DFT results

| compound | symmetry | method | V/N [Å³ per atom] |
|---|---|---|---|
| Co9P | C2/m | r²SCAN | 10.8 |